First-principles data

1. In₂Al₂SbAs₂P [Pmm2], 1/1 superlattice: LDA (remark: doubtful: the gap is so narrow that the bands may be inverted) hole mass (harmonic mean over directions) 0.314 m_e
2. CdHgSSe [R3m]: PBE lattice constant a 4.313 Å, lattice constant c 21.08 Å, density 6.221 g/cm³, mean distance to the nearest neighbour 2.601 Å, mean distance from Hg to its 4 nearest neighbours 2.644 Å
3. WTe2, sheet, two layers, turned 180°, Te over W: LDA ionization energy 4.91 eV
4. NbSe₂, nanosheet, bilayer, 180° twist, Se on top of Se: r²SCAN work function 5.70 eV
5. MoWGe₂Si₂ [P4mm], 1/1 superlattice: r2SCAN+rVV10 density of states within about 0.4 eV of the Fermi level 0.140 states/eV per atom
6. V₄C₂AsP [P3̄m1], 2/2 superlattice: PET-OMAD-S (machine-learned potential) shear modulus (Hill average) 134.9 GPa, Young's modulus (Hill average) 333.7 GPa, Poisson's ratio (Hill average) 0.237, longitudinal speed of sound in a polycrystal 7.938 km/s, transverse speed of sound in a polycrystal 4.660 km/s, elastic Debye temperature 688.4 K
7. GaS, nanosheet, 180°-twisted bilayer with S in the hollow position: GLLB-SC calculated smallest direct gap 3.492 eV
8. Bi₂SeTe₂, nanosheet, bilayer, 180° twist, Te on top of Te: HSE06 ionization energy 5.50 eV
9. MnBi2Te4, sheet, two layers, turned 180°, Te over Bi: LDA (remark: doubtful) electron affinity 4.55 eV
10. NiPtFe₂ [P4/mmm], 1/1 superlattice: PW91 density of states within about 0.4 eV of the Fermi level 0.772 states/eV per atom, spin polarisation near the Fermi level -52.96 %, largest spin moment on one atom 2.908 μB
11. ZrWGe₂Si₂ [Amm2]: r²SCAN lattice constant a 4.729 Å, lattice constant b 4.743 Å, lattice constant c 8.371 Å, density 8.429 g/cm³, mean distance to the nearest neighbour 2.733 Å, mean distance from W to its 10 nearest neighbours 2.757 Å
12. ScInGa2O6 [P-3m1], 1 + 1 superlattice: WC energy of formation -2.26 eV/atom